- ordered Hf<sub>0.5</sub>Zr<sub>0.5</sub>O<sub>2</sub> (Pc, #7), S on the O site, polar orthorhombic phase, Hf and Zr in alternate (001) planes, charge +1, spin 1/2, on the O site with 2 Hf and 1 Zr at a mean 2.11 Å, about C1 symmetry, nucleus: O with 2 Hf at 2.07 to 2.20 Å and 1 Zr at 2.17 Å, 2.6 Å from the atom with the most spin: hybrid DFT (HSE06) (remark: this charge is never the stable one) smallest-magnitude principal value of the ¹⁷O hyperfine tensor -7.07 MHz, intermediate-magnitude principal value of the ¹⁷O hyperfine tensor -7.39 MHz, largest-magnitude principal value of the ¹⁷O hyperfine tensor -56.1 MHz, core spin-polarisation contribution to A<sub>iso</sub>(¹⁷O) 13.8 MHz
- CuAu-type In<sub>0.5</sub>Ga<sub>0.5</sub>As, Be–H complex (Be<sub>Ga</sub>–H<sub>i</sub>), In and Ga in alternate (001) planes (the real alloy is mostly random), charge 0, Cs symmetry, local vibrational mode: the 4th highest of 6, a bend or wag of H across its bonds to As and Be: DFT (r2SCAN) (remark: the cell may be too small) ω<sub>harm</sub> 495 cm^-1, harmonic frequency with the defect's H replaced by D 361 cm^-1
- reaction SiH3N(CH3)2* → N(CH3)2* + SiH3* on Si-terminated CoSi2(111) precovered with 3.4 (EtCp) per nm², 1.49 nm² cell: harmonic transition-state theory on r2SCAN+rVV10//rev-vdW-DF2 (remark: the same calculation in rev-vdW-DF2 missed its lab check on clean surfaces' barriers; the layer has a lower arrangement that the search missed; may be too fast, as any rise to the separated fragments isn't counted) log10 k<sub>fwd</sub> (s⁻¹) at 200 °C -5.9, log10 k<sub>fwd</sub> (s⁻¹) at 300 °C -3.2, log10 k<sub>fwd</sub> (s⁻¹) at 400 °C -1.3, log10 of the reactive sticking probability at 300 °C, assuming no blocking by the layer -16.1
- Al (Fm-3m), Co-N pair (Co on Al's site and interstitial N), 108-site supercell: RPBE on rescaled r2SCAN geometries (remark: not checked against measurements; may not be converged with the k-mesh) E<sub>bind</sub> for the most energetically favourable geometry found (positive if bound) 0.008 eV
- Mg at the Ru(0001)/TiN(111) coincidence interface with Ti-terminated TiN, substituting on the most open Ru site, one solute atom per 1.01 nm², matched at 16:13 surface cells, rotated by 13.9°, TiN strained by 0.3% and 0.3%: DFT (r2SCAN) (remark: not checked against measurements; an idealized interface, with no sites tried inside the TiN) E<sub>seg</sub> vs. substitutional solute in bulk Ru (E<sub>seg</sub> < 0: segregation favored) -0.23 eV
- cubic ordered Ga<sub>0.25</sub>Al<sub>0.75</sub>P (P-43m, #215), Re on the Ga site, an ordered alloy: hybrid DFT (HSE06) Re–P nearest-neighbour bond length for charge -1 2.31 angstrom, Re displacement from the ideal lattice site, charge state -1 0.07 angstrom
- wurtzite AlN with 16.7% Zn and 16.7% Ti on the cation sublattice, (0001) film at 0% biaxial strain, one quasi-random Al32Zn8Ti8N48 cell, uniform polarization reversal through the layered hexagonal structure: r2SCAN+rVV10 (remark: this method missed its lab check; real films switch at far lower fields) intrinsic E<sub>c</sub> from the steepest slope of the path (forward) 28.7 MV/cm, intrinsic switching field from the maximum slope of the energy path, backward 27.7 MV/cm
- a single W adatom on Fe(100): RPBE (remark: the same calculation in r2SCAN+rVV10 missed its lab check on metal adatoms) energy of adsorption from the free atom (negative for stable adsorption) -5.475 eV
- F⁻-induced Ti–O bond scission in the TiO<sub>2</sub> model cluster Ti(OH)<sub>3</sub>-OTi(OH)<sub>3</sub> in water, 2 further explicit waters, etchant at 1 mol/L, a path on which the metal first binds the new group: PBE0-D3(BJ)/SMD//B3LYP-D4 (remark: this method missed its lab check; includes the metal's uptake of water; the metal may hold too few waters; forms with a further bridge, which can be much lower, were left out) ΔG<sub>RC</sub> relative to isolated reactants (T = 25 °C) -17.3 kJ/mol, first transition-state free energy referenced to the reactants at infinite separation (titanium–fluorine bond formation, 25 °C) 2.8 kJ/mol, free energy at 25 °C of the intermediate with the bond unbroken and a new non-aqua ligand on the metal centre, relative to the isolated reactants -27.6 kJ/mol, ΔG<sub>TS2</sub> relative to the free reactants (Ti-O breaking, T = 25 °C) 10.2 kJ/mol, G<sub>rel</sub> of the product complex (25 °C, reference: infinitely separated reactants) -1.7 kJ/mol
- bare GaN(10-10), etch step *NH2 + *NH → *N + NH3(g) (NH3 forming from NH2 and a neighbouring NH; once the site has reacted with 3 HBr), 0.99 nm² cell: r2SCAN+rVV10 (remark: not checked against measurements; other bonds change too; the initial surface may have a lower form) reaction energy (to the separated products, at the best site found) 3.42 eV
- slab of Ge(111) whose top-layer atoms are each capped with one H, etch step (*Ge)Ge(OH)3 + HF(g) → *GeH + GeF(OH)3(g) (HF breaking the last Ge-Ge back bond; once the site has reacted with 2 H2O), 1.25 nm² cell: r2SCAN+rVV10 (remark: this method missed its lab check on barriers; may include the relief of strain in an etched pit) backward barrier from the surface-bound products 2.03 eV
- transition state 1 of the Si(OSiH<sub>3</sub>)(OH)<sub>2</sub>-OH + H<sub>2</sub>PO<sub>4</sub>⁻ reaction in water (Si–O scission, cluster model of SiO<sub>2</sub>), 3 further explicit waters, etchant at 1 mol/L, associative path; at this point: Si-O forms: B3LYP-D4/C-PCM length of the Si–O bond to the leaving group 1.690 angstrom, magnitude of the imaginary vibrational frequency 121 cm^-1, Si-O distance (forming bond) 2.235 angstrom, angle between the forming bond and the leaving-group bond 176 °
- the reaction SiH3CH3* → CH3* + SiH3* on Si-terminated NbSi2(10-12) precovered with 16.3 F per nm², 1.53 nm² cell: RPBE//rev-vdW-DF2 (remark: the surface itself rearranges; the layer rearranges into a higher form than its reference, and a lower one may exist; the layer has a lower arrangement that the search missed; may include a further rebuilding of the surface; a lower path, on which other bonds change too, may exist) reverse activation barrier from the separately adsorbed products 3.43 eV
- gas-phase dissociation In(NH2)(NHtBu)2⁺ → In(NH2)(NHtBu)⁺ + NHtBu: ωB97M-V//ωB97X-D3(BJ) (remark: not checked against measurements) dissociation energy D_0 1.77 eV
- gaseous GeH2(SiH3), name: dihydrido(silyl)germanium: binary-encounter-Bethe (BEB) theory on G0W0 levels//ωB97X-D3(BJ) (remark: not checked against measurements) electron-impact total ionization cross section (TICS) at 70 eV 9.48 Å², electron-impact total ionization cross section (TICS) at 100 eV 8.63 Å², electron-impact total ionization cross section (TICS) at 200 eV 6.21 Å², electron-impact total ionization cross section (TICS) at 500 eV 3.38 Å², electron-impact total ionization cross section (TICS) at 1000 eV 1.98 Å²
- AlN, C–Ca complex (C<sub>N</sub>–Ca<sub>Al</sub>), charge -1, spin 1/2, about C3v symmetry, nucleus: Ca with 3 N at 2.19 to 2.20 Å and 1 C at 2.25 Å, part of the defect, 2.25 Å from the atom with the most spin: r2SCAN on HSE06 geometries ⁴³Ca quadrupolar coupling constant C<sub>Q</sub> -3.85 MHz, site spin magnetisation (Voronoi-cell integration) 0.087 electrons
- the gas-phase ligand exchange Mo(CH2CHCH2)Cp(CO)2 + SiCl4 → MoCpCl(CO)2 + SiCl3CH2CHCH2: ωB97X-D3(BJ) Mo–C bond distance (reacting bond, first reactant) 2.20 angstrom, Mayer bond order of the first reactant's reacting molybdenum–carbon bond 1.98, net charge on the Mo atom in reactant 1 by Hirshfeld partitioning 0.38 e, internuclear distance of the reacting Si–Cl bond in the second reactant 2.02 angstrom, Mayer bond order of the second reactant's reacting silicon–chlorine bond 1.25, Hirshfeld atomic charge q(Si) in the second reactant 0.34 e
- gaseous NbCl5(PMe3)⁺, doublet, cation of: pentachloro(trimethylphosphine)niobium: ωB97X-D3(BJ) shortest central atom–ligand distance d(Nb–Cl) 2.195 angstrom, longest center-to-ligand Nb–Cl distance 2.338 angstrom, r(Nb-P) 3.155 angstrom, minimum Cl-Nb-Cl angle 86 °, largest angle subtended at Nb by two Cl atoms 155 °, minimum bond angle θ(Cl–Nb–P) 66 °
- reaction Zr(CH3O)(MeCp)2(CH3)(g) + 2 SiH3N(CH3)2(g) → ZrSi2(s) + MeCpH(g) + cyclo[C(CH2)CHCHCHCH](g) + 2 CH3NCH2(g) + 1/2 C2H4(g) + HCHO(g) + 5 H2(g), MeCpH: 1-methylcyclopentadiene: optB88-vdW//rev-vdW-DF2 (remark: this method missed its lab check, putting depositions too far uphill) ZPE-uncorrected reaction energy (electronic energies only) 7.53 eV, Gibbs reaction energy at 200 °C, all gases at 1 bar each 1.95 eV, Gibbs reaction energy at 300 °C, all gases at 1 bar each 0.97 eV, Gibbs reaction energy at 400 °C, all gases at 1 bar each -0.01 eV
- a Si dangling bond (backed by three Si) with added OH near the interface of Al2O3 on Si(001), 0.6 Å into the Si from interface 2, the lower (001) face of Si against Al2O3: HISS (remark: one site in one model; the site was built around H, so may be tight; a lower structure may be missing; its depth differs with its charge; not checked against measurements) binding energy of OH at the defect relative to a free OH radical (positive if bound), same charge 0 before and after 4.89 eV, binding energy (positive if bound) relative to a free OH radical, Fermi level at the VBM of Si 4.76 eV, binding energy relative to an isolated OH radical (positive if bound), E<sub>F</sub> at the middle of the Si gap 4.89 eV, binding energy (positive if bound) relative to a free OH radical, Fermi level at the CBM of Si 4.59 eV
- amorphous mixed oxide of indium, gallium and zinc in the atomic proportions 2:3:1, Ga atom (neighbours O at 1.87, 1.87 and 1.99 Å; nearest metal Ga at 2.82 Å; 1.98 Å from the defect) with the most spin in its sphere at an O vacancy holding one H (charge 0; as H on metal; the missing O was bonded to 2 In and 2 Ga; nearest metals Ga at 2.0 Å, Ga at 2.0 Å, In at 2.5 Å, In at 2.5 Å and In at 3.5 Å): HSE06 on r2SCAN geometries (remark: not checked against measurements; a learned potential made the glass; this method's Ga and In couplings were 30 to 70% too small in two measured radicals; the isotropic part lacks core polarization; this form is never the stable one in HSE06) ⁶⁹Ga isotropic hyperfine coupling constant 3191 MHz, principal ⁶⁹Ga hyperfine coupling constant of smallest magnitude 3112 MHz, principal value of A(⁶⁹Ga) with the second-largest magnitude 3114 MHz, ⁶⁹Ga hyperfine principal value (largest in magnitude) 3348 MHz
- reaction SiH3CH3* → CH3* + SiH3* on Ru/Si-terminated CsCl-type RuSi(110) precovered with 8.2 CH3 per nm², 0.97 nm² cell: rev-vdW-DF2 (remark: this method missed its lab check on clean surfaces' barriers; the saddle has no imaginary mode on a rigid slab; the surface itself rearranges; the layer rearranges into a higher form than its reference, and a lower one may exist; the saddle is mainly another motion than the bond's breaking) apparent activation barrier, referenced to the gas-phase reactant 1.89 eV, TS energy shift, covered minus clean surface, gas-referenced 2.15 eV
- a-InGaO (In:Ga = 1:5), Ga atom (bonded to 4 O; 2.71 Å from the defect) at an O vacancy (charge +2; the missing O was bonded to 1 In and 2 Ga; nearest metals Ga at 2.2 Å, In at 2.3 Å, Ga at 2.7 Å, Ga at 2.9 Å and Ga at 3.3 Å): DFT (r2SCAN) (remark: such values missed their lab check; a learned potential made the glass) ⁷¹Ga C_Q 20.3 MHz, EFG tensor asymmetry 0.19
- an O vacancy near the interface of amorphous HfO2 on monolayer WS2, 5.1 Å into the amorphous HfO2 from interface 2, at a site bonded to 3 Hf: HISS (remark: one site in one model; one charge is only metastable; the defect moves or rebonds away from this site; not converged with the cell's size; a lower structure may be missing; the same calculation in HSE06 missed its lab check) CTL (+2/+1) referenced to the VBM of single-layer WS<sub>2</sub> 5.49 eV, CTL (+2/0) referenced to the VBM of single-layer WS<sub>2</sub> 4.00 eV